Simulation summary

When the O atom (of those within 4 Å) whose 1s level changes most at interstitial H (charge -1) in amorphous InGaZnO<sub>4</sub> (a-InGaZnO<sub>4</sub>) is calculated with HSE06 ΔSCF on r²SCAN geometries (remark: not checked against measurements; a learned potential made the glass; some sites aren't minima in HSE06; some sites include a lasting rearrangement of the glass; most sites probably have a lower form), the 1σ of the O 1s CLS (N = 66 sites) is 0.46 eV.